{"formula": "SiO2(101) (α-cristobalite, single SiOH: 4.9 nm⁻²)", "case": "C atom (in a molecule with no bond to the surface; bonded to 3 H and O; one of 3 alike) of intact adsorbed B(OMe)3, coverage 0.61 per nm²", "xc": "HSE06 ΔSCF on r²SCAN+rVV10 geometries", "remark": "not checked against measurements", "core-level C 1s binding-energy shift (relative to C bonded to 3 H and O in gaseous B(OMe)3) [eV]": 0.20}
{"formula": "hydroxylated alpha-phase Al2O3 (0001) with 15.3 × 10¹⁴ bridging OH groups per cm²", "case": "C atom (in a molecule with no bond to the surface; bonded to 3 H and C; one of 6 alike) of intact adsorbed W(NtBu)2(NMe2)2, coverage 0.73 per nm²", "xc": "PBEsol ΔSCF on r²SCAN+rVV10 geometries", "remark": "not checked against measurements", "core-level C 1s binding-energy shift (relative to C bonded to 3 H and C in gaseous W(NtBu)2(NMe2)2) [eV]": -0.80}
{"formula": "clean amorphous HfO2", "case": "C atom (in C5H7O2; bonded to 3 H and C; one of 2 alike) of reacted acetylacetone (enol) (split into C5H7O2 (on Hf) and H (on O)), coverage 0.84 per nm²", "xc": "HSE06 ΔSCF on r²SCAN+rVV10 geometries", "remark": "not checked against measurements; one small patch, and a learned potential made the glass; other products may be lower", "C 1s binding energy shift referenced to gas-phase 2,4-pentanedione (C bonded to 3 H and C), mean over 2 such atoms [eV]": -0.01}
{"formula": "surface-hydroxylated m-ZrO2(-111) (4.5 OH_br/nm²)", "case": "C atom (bonded to 3 H and C) of intact adsorbed BuOH, coverage 0.75 per nm²", "xc": "HSE06 ΔSCF on r²SCAN+rVV10 geometries", "remark": "not checked against measurements; a bond of the surface opens", "core-level C 1s binding-energy shift (relative to C bonded to 3 H and C in gaseous BuOH) [eV]": -0.65}
{"formula": "β-Si3N4(10-10) with 4.5 NH2 and 4.5 NH per nm²", "case": "C atom (bonded to 3 H and Al; C-Al 2.01 Å; one of 2 alike) of intact adsorbed AlMe3, coverage 0.76 per nm²", "xc": "r²SCAN ΔSCF on r²SCAN+rVV10 geometries", "remark": "not checked against measurements", "C 1s BE shift from the vapor-phase AlMe3 value for C with bonds to 3 H and Al [eV]": -2.02, "initial-state contribution to ΔEB(C 1s), referenced to the C site with one Al and 3 H neighbors in Al(CH3)3(g) [eV]": -0.86, "final-state effect on the carbon 1s binding-energy shift relative to carbon bonded to 3 H and Al in gas-phase TMA [eV]": -1.16}